Crystal & Symmetry & Case & Method & Isomer shift against a source in SmPd3 (Gd) [mm/s] & Quadrupole coupling (Gd) [mm/s] & Field gradient Vzz (Gd) [×10²¹ V/m²] & Field gradient's asymmetry (Gd) \\
\hline
HgGdCsTe3 & Cmcm & Gd-155 Mossbauer data & r2SCAN+rVV10 & 0.57 & 3.12 & 7.09 & 0.27 \\
BiGdBa2O6 & C2/m & Gd-155 Mossbauer data & r2SCAN & 0.46 & -0.98 & -2.22 & 0.84 \\
MnGdSbO6 & P312 & Gd-155 Mossbauer data & r2SCAN & 0.54 & -4.05 & -9.21 & 0.01 \\
GdAgNa2Br6 & C2 & Gd-155 Mossbauer data & r2SCAN+rVV10 & 0.52 & -0.32 & -0.72 & 0.34 \\
GdKTe2O8 & Cmcm & Gd-155 Mossbauer data & r2SCAN & 0.58 & -2.33 & -5.29 & 0.50 \\
hexagonal GdCl3 & - & Gd-155 Mossbauer data & r2SCAN & 0.64 & -3.09 & -7.02 & 0.00 \\
Gd(C2O4)Cl·3H2O & P2_1/c & Gd-155 Mossbauer data & r2SCAN+rVV10 & 0.60 & 4.85 & 11.0 & 0.90 \\
MgGd2Na2Si4O12F2 & P2_1/c & Gd-155 Mossbauer data & r2SCAN & 0.54 & 7.49 & 17.0 & 0.48 \\